Computed values

compound & symmetry & theory & DOS within ~0.4 eV of E_F [states/eV per atom] \\
\hline
Zr3STe5 & P3m1 & GGA-PBE & 0.308 \\